Compound  Symmetry  System  experimental value  Theory  Remark  Result
2H-ScCuO₂  -  -  ScCuO2 (phase not stated): optical gap = 3.3 eV  SCAN  -  computed maximum gap around the Fermi energy 2.628 eV; computed E_gap (HOMO-LUMO) 2.628 eV
Ti₅Ga₂N₃  #166  Hf-on-Ti substitution (site 1 of 3), 20% Hf  -  GGA-PBEsol  -  density of states N(E) averaged over approximately EF ± 0.4 eV 0.451 states/eV per atom
ordered Hf₀.₅Ti₀.₅Zn  #225  neutral Zn vacancy, 32-atom cell, from the pure elements  -  HSE06  doubtful: it includes the strain energy of another functional's geometry  defect formation energy 1.97 eV
InGaPSb  #8  (010) surface plane, 8.5 Å film  -  GGA-PBEsol  -  computed direct gap Eg,dir 1.219 eV
Hg₂Zn₃SeTe₄  #8  S-on-Te substitution (site 3 of 4), 1 in 12  -  HSE06  -  computed maximum gap around the Fermi energy 0.514 eV; computed E_gap (HOMO-LUMO) 0.514 eV
MgCd₂Se₃  #12  (100) surface plane, 11.8 Å film  -  HSE06  -  EA 3.99 eV
Y2CI2  P-3m1  -  -  HSE12s+SOC  -  computed direct gap Eg,dir 1.563 eV; mh* (harmonic average over directions) 0.387 mₑ
LaTi₃O₇  #11  N-on-O substitution (site 5 of 7), 1 in 28  -  mBEEF  doubtful: it includes the strain energy of another functional's geometry  substitutional energy 2.67 eV